First-principles data

Task: estimate the r²SCAN result for tetragonal FeMgLa₂C (P4/mmm).
Answer: reflectance (450 nm) 54 %, reflectance (550 nm) 52 %, reflectance (633 nm) 53 % and reflectance (650 nm) 54 %